Calculated properties

Task: estimate the ωB97M-V/SMD//B3LYP-D4 with no outer waters result for [Zr(C4H4O6)(OH)(H2O)4]⁺(aq) (distorted pentagonal bipyramidal, singlet, ligand bound by 1 alcohol O and 1 carboxyl O, protonated at alcohol O and carboxyl O; ligand, in any protonation state: L-tartrate).
Answer: Wiberg bond index (WBI) of the Zr–O(alcohol) bond to the ligand 0.78, Wiberg index of the zirconium–carboxyl oxygen bond 0.50, Zr–OH Wiberg bond index 0.97, smallest Zr–O(water) Wiberg bond index (WBI) 0.30 and largest Zr–water Wiberg bond order 0.34